Simulation summary

| formula | space group | functional | remark | net magnetic moment [μB/atom] |
|---|---|---|---|---|
| barium copper nickel oxide (Ba₂CuNiO₄) | C2/m | optB88-vdW | - | 0.1 |
| Mn-Ir-In compound Mn₂IrIn | F-43m | HSE06 | not the ground state | 2.1 |